DFT results

the breakup of the free negative ion WOF4⁻ into WF4 and O⁻ fragments was studied in ωB97M-V//ωB97X-D3(BJ) (remark: not checked against measurements), where its E_diss at 0 K equals 7.90 eV.

Within ωB97M-V//ωB97X-D3(BJ), the gas-phase dissociation Ir(hfac)⁻ → Ir + hfac⁻ (hfac: hexafluoroacetylacetonato) (remark: not checked against measurements; includes a large, rough spin-orbit shift; spin-contaminated) is found to have an E_diss at 0 K of 1.10 eV.

the fragmentation of gaseous LaCl3(OH2)⁺ to LaCl2(OH2)⁺ and a neutral Cl atom was studied in ωB97M-V//ωB97X-D3(BJ) (remark: not checked against measurements), where its E_diss at 0 K equals 1.04 eV.

Within ωB97M-V//ωB97X-D3(BJ), the gas-phase dissociation Mo(MeCp)(CO)2(NO)⁺ → Mo(CO)2(NO)⁺ + MeCp (remark: not checked against measurements; the double hybrid and the other functionals disagree) is found to have an E_diss at 0 K of 4.36 eV.

the gas-phase dissociation Ir(dmae)2⁻ → Ir(dmae)⁻ + dmae (dmae: 2-dimethylaminoethoxo) was studied in ωB97M-V//ωB97X-D3(BJ) (remark: not checked against measurements; a ground state's spin is unsure; more diffuse functions might bind the anion more; the ion is at best metastable), where its E_diss at 0 K equals 5.10 eV.

the gas-phase dissociation CuCp(py)⁺ → Cu(py)⁺ + Cp (py: pyridine) was studied in ωB97M-V//ωB97X-D3(BJ) (remark: not checked against measurements; the double hybrid and the other functionals disagree), where its E_diss at 0 K equals 2.13 eV.

the gas-phase dissociation MoCpH(CO)3⁺ → MoCpH(CO)2 + CO⁺ was studied in ωB97M-V//ωB97X-D3(BJ) (remark: not checked against measurements; a ground state's spin is unsure), where its E_diss at 0 K equals 8.84 eV.

Within ωB97M-V//ωB97X-D3(BJ), Rh(CO)2(NO)⁻(g) → Rh(CO)(NO)⁻(g) + CO(g) (remark: not checked against measurements; spin-contaminated) is found to have an E_diss at 0 K of 1.76 eV.